Simulation summary

According to DFT-PBEsol, a single Cr adatom at a close-packed step of Al(100) has a step attachment energy at the ascending step edge, relative to the terrace (negative if bound to the step) of -0.422 eV. At the r2SCAN+rVV10 level, a single Ir adatom at an A step (with a square microfacet) of Ag(111) (remark: the adatom is metastable, as it's lower once it enters or rearranges the surface) shows a step attachment energy at the ascending step edge, relative to the terrace (negative if bound to the step) of -1.151 eV.